First-principles data

According to hybrid DFT (HSE06), Ta4MoVC6(100) surface in #12 (9.3 Å thick) (remark: doubtful: it includes the strain energy of another functional's geometry) has a surface energy γ of 3.41 J/m².
At the r²SCAN+SOC level, Pd8InGa2(001) surface in #71 (12.1 Å thick) (remark: doubtful: it includes the strain energy of another functional's geometry) shows a surface energy γ of 1.51 J/m².